First-principles data

Calculations on the gas-phase dissociation Hf(OMe)4(SMe2) → Hf(OMe)4 + Me2S with ωB97M-V//ωB97X-D3(BJ) (remark: not checked against measurements) yield an energy required to break the bond at T = 0 K of 0.42 eV. Calculations on the gas-phase dissociation RhCp(N2) → Rh(N2) + Cp with CCSD(T)//ωB97X-D3(BJ) (remark: not checked against measurements; some of this molecule's thresholds have a large triples correction; a ground state's spin is unsure) yield an energy required to break the bond at T = 0 K of 3.34 eV. Calculations on the gas-phase dissociation InMe(Me-amd) → In(Me-amd) + CH3 (Me-amd: N,N'-dimethylacetamidinato) with CCSD(T)//ωB97X-D3(BJ) (remark: not checked against measurements) yield an energy required to break the bond at T = 0 K of 0.87 eV. With PBE0-D3(BJ)//ωB97X-D3(BJ), we obtain for the gas-phase dissociation MnCp(CO)(OH2) → Mn(CO)(OH2) + Cp (remark: not checked against measurements; a ground state's spin is unsure) an energy required to break the bond at T = 0 K of 3.46 eV. Calculations on the gas-phase dissociation Pt(CO)3(PMe3) → Pt(CO)2(PMe3) + CO with PBE0-D3(BJ)//ωB97X-D3(BJ) (remark: not checked against measurements) yield an energy required to break the bond at T = 0 K of 0.91 eV. Calculations on the gas-phase dissociation Co(CF3)(CO)4 → Co(CF3)(CO)3 + CO with PBE0-D3(BJ)//ωB97X-D3(BJ) (remark: not checked against measurements; a ground state's spin is unsure) yield an energy required to break the bond at T = 0 K of 1.36 eV. Calculations on the gas-phase dissociation Se(NH2)(NHtBu) → Se(NHtBu) + NH2 with ωB97M-V//ωB97X-D3(BJ) (remark: not checked against measurements) yield an energy required to break the bond at T = 0 K of 2.22 eV. With CCSD(T)//ωB97X-D3(BJ), we obtain for the gas-phase dissociation FeCpCl → FeCp + Cl (remark: not checked against measurements; a ground state's spin is unsure) an energy required to break the bond at T = 0 K of 4.75 eV. With B2GP-PLYP-D3(BJ)//ωB97X-D3(BJ), we obtain for the gas-phase dissociation SbCl2(NiPr2) → SbCl2 + NiPr2 (remark: not checked against measurements) an energy required to break the bond at T = 0 K of 2.47 eV. With B2GP-PLYP-D3(BJ)//ωB97X-D3(BJ), we obtain for the gas-phase dissociation V(NtBu)Br3 → VBr3 + NtBu (remark: not checked against measurements; the double hybrid and the other functionals disagree; an electronic state is unsure) an energy required to break the bond at T = 0 K of 5.52 eV. Calculations on the gas-phase dissociation Hf(NMe2)3(NSi2H6) → Hf(NMe2)3 + NSi2H6 with r2SCAN-D4//ωB97X-D3(BJ) (remark: not checked against measurements) yield an energy required to break the bond at T = 0 K of 4.87 eV. With CCSD(T)//ωB97X-D3(BJ), we obtain for the gas-phase dissociation Ru(MeCp)H → Ru(MeCp) + H (remark: not checked against measurements; some of this molecule's thresholds have a large triples correction) an energy required to break the bond at T = 0 K of 3.33 eV.